First-principles data

We ran r2SCAN+U on orthorhombic FeF4 (iron(IV) fluoride) (space group #19) and found that its average Bader charge of Fe is 2.24 e and its average Bader charge of F is -0.56 e. When Ti3W2MoB4 (space group Amm2) is calculated with DFT (r2SCAN) (remark: metallic, and in good metals electrons carry most of the heat), the ratio of bulk to shear moduli (K/G) is 1.31, the speed of sound (longitudinal) is 7.50 km s⁻¹, the transverse sound velocity is 4.62 km s⁻¹, the mean sound velocity v_m is 5.09 km s⁻¹, the Debye temperature θ_D is 676 K and the minimum lattice thermal conductivity κ_min is 1.8 W/m·K. We ran DFT (r2SCAN) on pure-silica chabazite (silicon(IV) oxide) and found that its electron effective mass for density of states calculations is 0.70 m0, its effective density of states in the conduction band at 300 K is 1.5e+19 per cm³, its energy offset of the second conduction band from the first is 1.51 eV, its m_dh* is 23 m0, its VB effective density of states at 300 K is 2.7e+21 per cm³ and its energy spacing of the two uppermost valence bands is 0.00 eV. When rhombohedral NaLiGe2Cl6 (space group #146) is calculated with r2SCAN+rVV10, the average Bader charge of Na is 0.88 e, the average Bader charge of Li is 0.92 e, the average Bader charge of Ge is 1.17 e and the average Bader charge of Cl is -0.69 e. We ran r2SCAN+U on orthorhombic MgNi2O4 (space group #57) and found that its average atomic basin volume of magnesium from Bader analysis is 4.7 Å3, its average atomic basin volume of nickel from Bader analysis is 7.4 Å3 and its average atomic basin volume of oxygen from Bader analysis is 10.8 Å3. When La2Y3Ru2 (space group C2/m) is calculated with DFT (r2SCAN), the formation energy is -0.28 eV/atom. We ran DFT (r2SCAN) on orthorhombic Sr2NiPtAl4 (space group #38) and found that its abs. cross section per particle volume (small sphere in water, 400–700 nm) is 25 μm²/μm³ and its abs. cross section per particle volume (small sphere in water, 700–1350 nm) is 6.9 μm²/μm³. When Li3CrU3S8 (space group R-3m) is calculated with DFT (r2SCAN), the Cr–S nearest-neighbor distance is 2.51 Å, the Li–S nearest-neighbor distance is 2.69 Å and the U–S nearest-neighbor distance is 2.75 Å. We ran DFT (r2SCAN) on orthorhombic Ca2RhCu2 (space group #71) and found that its principal EFG component V_zz at the Cu site is 5.99 ×10²¹ V/m², its asymmetry parameter of the electric field gradient at Cu is 0.09, its abs(C_Q) for Cu is 31.9 MHz and its position of the highest-frequency peak in the copper NQR spectrum is 15.9 MHz. We ran DFT (r2SCAN) on Zr5AuSb3 (space group P63/mcm) and found that its ρλ figure of merit along the worst transport axis is 41.0 ×10⁻¹⁶ Ω m². When Cu3Si (space group I4/mmm) is calculated with DFT (r2SCAN), the formation energy is -0.04 eV/atom. In experiments on Cu3Si (phase not stated), the formation enthalpy is -13.6 kJ/mol. We ran DFT (r2SCAN) on orthorhombic Pt3In2Bi (space group #63) and found that its bulk modulus is 128 GPa.